Heusler NbRu2Al
functional: PBEsol+DMFT
highest long-lived on-site d-electron moment in the paramagnetic (PM) phase: 0.066 μ_B
largest instantaneous d-electron local moment: 1.650 μ_B

NiLi3 (P4/mmm, No. 123)
functional: PBEsol+DMFT
highest long-lived on-site d-electron moment in the paramagnetic (PM) phase: 0.208 μ_B
largest instantaneous d-electron local moment: 0.939 μ_B
mass enhancement factor: 1.541